Simulation summary

- near-interface O vacancy in Al₂SiO₅/GaN(0001), 3.3 Å into the amorphous Al2SiO5 from interface 2, the N face, (000-1), of GaN against Al2SiO5, at a site bonded to 1 Al + 1 Si: HISS (remark: one site in one model; shallow levels aren't counted; a nearby site is lower; a lower state of another sort isn't counted; includes a wider rearrangement of the stack; a lower structure may be missing) stable charge state at the VBM of GaN 2 e, stable defect charge state at E_F = E_C of GaN 0.00 e
- amorphous In-Ga-Zn oxide (In:Ga:Zn = 3:1:2), In atom (with a share of the trapped electrons; neighbours O at 2.08, 2.14, 2.19, 2.29 and 2.43 Å; nearest metal Ga at 2.85 Å; 2.31 Å from the defect) at an O vacancy (charge 0; the missing O was bonded to 3 In and 1 Ga; nearest metals In at 1.5 Å, Ga at 1.8 Å, In at 2.3 Å, In at 2.4 Å and Zn at 3.0 Å): r²SCAN ΔSCF (remark: not checked against measurements; a learned potential made the glass; it may ionize in a larger cell) In 3d core-level binding energy shift relative to the In average in the defect-free film -0.26 eV
- Sb_6 cluster on the bare buckled-dimer Ge(100) surface in its p(2×2) cell, lowest form found, unreacted with the surface: GGA-PBEsol (remark: the same calculation in r2SCAN+rVV10 missed its lab check; may include a change of the surface itself; the intact adatom is only metastable) energy gain per atom on clustering of isolated adatoms (positive if clustering is favourable) 0.58 eV, adatom detachment energy (one atom, final state an isolated adatom) 1.30 eV
- reaction RuCl4* + Si* → RuCl3* + SiCl* on Ru/Si-terminated CsCl-type RuSi(110) precovered with 14.4 Si per nm², 0.97 nm² cell: harmonic transition-state theory on RPBE//rev-vdW-DF2 (remark: the surface itself rearranges; the layer rearranges into a higher form than its reference, and a lower one may exist; an adsorbed state may be short-lived; only an estimate, as no saddle converged) log10 k_b (s⁻¹ per site, unit coverages) at 300 °C -22.5
- HCl adsorbed on Si-terminated Mo3Si(110) precovered with 8.9 Cl per nm², 1.35 nm² cell: rev-vdW-DF2 Cl–H bond length in the adsorbate 1.30 Å
- w-AlN, Co on the Al site (Co(Al)), net spin 5 μB at charge +1 and 4 μB at charge 0: DD-r²SCAN (+/0) thermodynamic transition level above the valence band edge 0.97 eV, (+/0) thermodynamic transition level below the conduction band edge 5.68 eV
- amorphous InGaZnO4, O vacancy with one H 2.7 Å away (charge 0; as H on metal; the missing O was bonded to 1 In, 1 Ga and 1 Zn; the metals nearest to the vacant site are In at 2.0 Å, Zn at 2.1 Å, Zn at 2.3 Å, Zn at 3.1 Å and In at 3.2 Å): r²SCAN (remark: not checked against measurements; a learned potential made the glass; the structure isn't a minimum in HSE06; it may ionize in a larger cell; this form is never the stable one in HSE06) RMS field spread σ_B of the whole In, Ga and H EPR hyperfine pattern about its center of gravity 476.9 mT, standard deviation σ of the entire In, Ga and H hyperfine pattern in ESR after removing the nucleus with the largest contribution 41.8 mT, normalized participation ratio of the spin density (~170-atom cell) 0.049
- amorphous In-Ga-O with In:Ga = 1:1, O atom (of a hydroxyl; neighbours Ga at 1.89 Å (which has 4 O), In at 2.16 Å (5 O), In at 2.61 Å (6 O); H at 1.040 Å; 1.04 Å from the defect) at interstitial H (charge +1; as a hydroxyl; nearest metals Ga at 2.4 Å, Ga at 2.7 Å, In at 2.8 Å, In at 2.8 Å and In at 2.8 Å), 1 eV broadening, energy scale calibrated to ZnO's measured peak: r²SCAN with a full core hole (remark: not checked against measurements; a learned potential made the glass) cross section at the 1st of 2 maxima in the O K-edge NEXAFS spectrum 0.87 Mb, σ_abs at O K-edge peak 2 of 2 1.31 Mb
- rearranged form of amorphous HfO2 with F, then modified (O replaced by 2 F: 5.0 per nm²), recoil ejection of HfF5 from the surface, kick along the outward normal to the group HfF5 as a whole with ligands that it shared with its neighbours, which has 2 Hf-F and 4 F-Hf bonds to the surface and whose Hf lies 1.82 Å below the highest atom, 1.19 nm² cell at 0 K, one trajectory after a recoil of 7.741 eV, the departing fragment being the kicked atoms with any ligands that hung on them, less any that have broken away: r²SCAN molecular dynamics (remark: may be off, as the trajectory didn't conserve energy well; a learned potential made the glass) vertical rise of the escaping fragment at 401.03 fs 3.69 Å, vertical rise of the escaping fragment at 458.03 fs 4.02 Å, vertical rise of the escaping fragment at 542.03 fs 4.50 Å
- wurtzite-type GaN with zinc substituted on 8.33% and silicon on 8.33% of the cation sites, (0001) film at -2% biaxial strain, one quasi-random Ga40Zn4Si4N48 cell, lowest unconstrained path found for polarization reversal in 48 formula units: r²SCAN (remark: not checked against measurements) switching barrier E_b 110.7 meV per formula unit
- silicon (100) surface in the 2×1 reconstruction with one fluorine atom at each end of every dimer, etch step Cl2(g) → Cl (on a further Si and a further Si) + Cl (on the site's own Si), with the surface's Si-Si parted (the first reaction of Cl2 near the Si-Si back bond of (*Si)2SiF2; once the site has reacted with 1 F2), 1.18 nm² cell: r²SCAN+rVV10 TS bond distance of the Cl–Cl bond cleaved in the reaction 2.17 Å
- GaAl3P4 in P-43m, interstitial Co, an ordered alloy, with the pure elements as reservoirs: rev-vdW-DF2 with HSE06 band edges (remark: a lower state may be missing; not checked against measurements) defect formation energy at mid-gap 1.91 eV, favoured charge state with the Fermi energy at the middle of the band gap 1 e
- SiI₂OCH(CH₃)₂* → CH₃CH(CH₃)O* + SiI₂* on Si/Ti-terminated Ti₅Si₃(0001): r²SCAN+rVV10//rev-vdW-DF2 (remark: the same calculation in rev-vdW-DF2 missed its lab check; run without spin, with rev-vdW-DF2's change with spin added; the program warned about an electronic state; the saddle has no imaginary mode on a rigid slab) activation energy from the adsorbed reactant 1.23 eV
- amorphous In-Ga-O with In:Ga = 1:2, O atom (bonded to 1 In and 3 Ga; to 1 In and 2 Ga without the defect; 3.28 Å from the defect) at an O vacancy holding two H (charge +2; as one H on metal and a hydroxyl; the missing O was bonded to 2 In and 1 Ga; nearest metals Ga at 1.9 Å, In at 2.3 Å, In at 2.4 Å, In at 3.4 Å and Ga at 3.5 Å): HSE06 on r²SCAN geometries (remark: such values missed their lab check; a learned potential made the glass; includes a lasting rearrangement of the glass) ¹⁷O quadrupole coupling constant (C_Q) 4.33 MHz
- polar orthorhombic (Pca21) ZrO2 with La on 6.25% of the cation sites and compensating vacancies on 1.56% of the O sites, (111) film at 0% biaxial strain, one quasi-random Zr30La2O63 cell, uniform polarization reversal with oxygen crossing the cation planes, through Pbcm: r²SCAN+rVV10 (remark: this method missed its lab check; real films switch at far lower fields) ideal coercive field from the steepest point of the switching energy profile, forward 14.8 MV/cm, intrinsic coercive field from the maximum slope of the switching path, backward 13.8 MV/cm
- diffusion of the pair of substitutional Ti and a vacancy on Si sites along the (011) twin boundary in MnP-type NiSi: RPBE (remark: not checked against measurements) energy barrier to migration along [100] 1.43 eV, energy barrier to migration along [01-1] 1.43 eV, lowest-direction migration energy relative to bulk 0.37 eV, migration barrier in the easiest direction minus the bulk's, plus the segregation energy 0.04 eV